- cubic aluminum nitride(110) slab (space group F-43m), 6.2 Å film: RPBE specific surface energy 2.25 J/m^2
- trigonal TaSi3C4(11-20) slab (space group P3m1), 7.9 Å film: r2SCAN meta-GGA (remark: doubtful: it includes the strain energy of another functional's geometry) specific surface energy 2.27 J/m^2
- CsCl-type iron monoaluminide(110) slab, 8.1 Å film: DFT (PBE) specific surface energy 1.89 J/m^2
- K2PdCl6 (space group Fm-3m), (111) surface, 5.7 Å film: PET-OMat-S+D3(BJ) (machine-learned potential) specific surface energy 0.17 J/m^2
- rhombohedral In5NAs4(11-20) slab (space group R3m), 8.5 Å film: DFT (PBE) specific surface energy 0.29 J/m^2
- monoclinic Au3Ag(010) slab (space group C2/m), 4.3 Å film: PET-OMat-S (machine-learned potential) specific surface energy 0.92 J/m^2
- orthorhombic Mo2Re(001) slab (space group Fmmm), 19.9 Å film: PET-OMat-S (machine-learned potential) specific surface energy 2.81 J/m^2
- anosovite-type tantalum(V) nitride(010) slab, 10.2 Å film: WC specific surface energy 1.65 J/m^2
- orthorhombic hafnium titanate(100) slab (space group Pmn21), 5.8 Å film: DFT (PBE) specific surface energy 0.34 J/m^2
- rhombohedral TiNbCN(11-20) slab (space group R3m), 9.2 Å film: r2SCAN meta-GGA specific surface energy 2.96 J/m^2
- rock-salt PbSe (space group Fm-3m), (110) surface, 17.6 Å film: PET-OMAD-S (machine-learned potential) specific surface energy 0.39 J/m^2
- orthorhombic TaNbP2(010) slab (space group Imm2), 10.0 Å film: PET-MAD-S 1.6 (machine-learned potential) specific surface energy 2.77 J/m^2